Q: What does PBEsol ΔSCF on r2SCAN+rVV10 geometries give for a surface Zn atom (bonded to 4 O; 1.1 Å below the adsorbate-free surface's top heavy atom) beside the adsorbed product of the step OH* + tBuOH → OtBu* + H2O on ZnO(0001) (wurtzite, hydroxylated, 5.6 bridging OH/nm²) (surface coverage 0.92 nm⁻²) (remark: the slab has an unscreened polarization field; the slab's own field lowers the top's lines by roughly 0.2 eV against the substrate's; the product may have lower forms)?
A: The core-level Zn 2p3/2 binding-energy shift (relative to the substrate's own line) is 0.36 eV.